[HSE06 ΔSCF on r2SCAN+rVV10 geometries] (-111)-oriented monoclinic HfO2 after surface hydroxylation (2.3 × 10¹⁴ terminal and 2.3 × 10¹⁴ bridging OH groups/cm²), surface Hf atom (bonded to 6 O, and to Cl of the adsorbate; 1.5 Å below the adsorbate-free surface's top heavy atom) beside intact adsorbed SiH3Cl, coverage 0.76 per nm² (remark: its lab check passed, but had no case like this; partly dissociated, with a bond stretched by over 18%; its calibration, in a metal, may not carry over; at best metastable, as a reacted form is lower; less sure for a transition metal in a compound): core-level Hf 4f7/2 binding energy (from the vacuum level of the adsorbate-free surface, calibrated to one measured line) = 21.53 eV